First-principles data

KBi(SO4)2 in R32 | HSE06 hybrid DFT | calculated band gap: 5.88 eV
CaCrO(AsO4) in P212121 | r²SCAN+U | electrons per atom (filled shells, Cr 3d): 4.1 | band centre from the valence band top (filled shells, Cr 3d): -2.70 eV | electrons per atom (filled shells, As 4s): 0.5 | band centre from the valence band top (filled shells, As 4s): -10.63 eV | electrons per atom (filled shells, As 4p): 1.2 | band centre from the valence band top (filled shells, As 4p): -6.99 eV
Mg6Rh2Ir in P-3m1 | r2SCAN meta-GGA | mean Bader charge (Mg): 1.50 e | mean Bader charge (Rh): -3.24 e | mean Bader charge (Ir): -2.52 e
shandite Ni3Sn2S2 | r2SCAN meta-GGA | colour CIELAB (L*): 75 | colour CIELAB (a*): 3 | colour CIELAB (b*): 5 | colour CIELAB (C*): 6
Cs3SbCl2F6 in C2/m | r²SCAN + SOC | valence split off energy: 0.11 eV | valence spin splitting: 0.00 meV | valence spin splitting coefficient α: 0.00 eV Å | conduction spin splitting: 0.00 meV | conduction spin splitting coefficient α: 0.00 eV Å
RhIrZn6 in Pmm2 | r2SCAN meta-GGA | mean Bader basin volume (Rh): 17.7 Å³ | mean Bader basin volume (Ir): 20.0 Å³ | mean Bader basin volume (Zn): 11.8 Å³
Na4NdPu3S8 in R-3m | r2SCAN meta-GGA | sizes of spin moments without 4f moments (with spin-orbit coupling, Pu): 4.57 μB | net spin moment without 4f moments (with spin-orbit coupling): 14.54 μB per formula unit
Ag3NbO4 in C2/c | r2SCAN meta-GGA | bulk over shear modulus: 4.54 | longitudinal sound speed: 3.44 km/s | transverse sound speed: 1.42 km/s | mean sound speed: 1.60 km/s | Debye temperature: 192 K | minimum lattice thermal conductivity: 0.56 W/(m K)